First-principles data

formula & symmetry & system & theory & remark & result \\
\hline
TaRu$_3$B & Pm$\bar{3}$m & Ta$_{i}$ (q = 0), 40 atoms/cell & PBEsol & - & near-Fermi-level density of states (DOS, window half-width ≈ 0.4 eV) 0.390 states/eV per atom \\
Zr2TiSnTe8 & P2/m & sheet, 1 layer & TM & - & near-Fermi-level density of states (DOS, window half-width ≈ 0.2 eV) 0.272 states/eV per atom \\
chalcopyrite ZnGeAs2 & I-42d & Fe substituting for Ge, 1 in 8 & PBEsol & doubtful & substitution energy 1.39 eV \\
BaCaNi & P21/m & - & PET-OMat-S (machine-learned potential) & without LO-TO splitting & highest-frequency Γ mode without LO–TO splitting 179 cm-1 \\
Y3Pd2Sn3 & P-62m & - & HSE06 & - & near-Fermi-level density of states (DOS, window half-width ≈ 0.2 eV) 0.436 states/eV per atom \\
TaMoIr$_2$ & P4/mmm & - & HSE06 & - & near-Fermi-level density of states (DOS, window half-width ≈ 0.4 eV) 0.581 states/eV per atom \\
CaY$_2$GaO & P4/mmm & - & PBEsol & - & bulk modulus B 81 GPa \\
Mg3Cd2HgTe6 & Cm & neutral Te vacancy (site 3 of 6), 36-atom cell, from the pure elements & PET-OMAD-S+D3(BJ) (machine-learned potential) & - & formation energy E$_f$ 1.90 eV \\